DFT results

Task: estimate the r2SCAN on HSE06 geometries result for S on O's site next to Si on Hf's site in monoclinic HfO2 (P21/c) (charge -1, spin 1/2, on the O site with 4 Hf at a mean 2.20 Å, about C1 symmetry, nucleus: Hf with 6 O at 2.03 to 2.21 Å and 1 S at 2.50 Å, 4.33 Å from the atom with the most spin) (remark: this charge is never the stable one; the isotropic part lacks core polarization).
Answer: isotropic ¹⁷⁷Hf hyperfine coupling a 38.7 MHz and axial ¹⁷⁷Hf hyperfine coupling b (A∥ = a + 2b) 4.32 MHz